DFT results

- Na2H(BH4) (space group Pc): r2SCAN bulk modulus K 13 GPa
- Y2Cr4Al3C3 (space group C2/m): r2SCAN bulk modulus K 127 GPa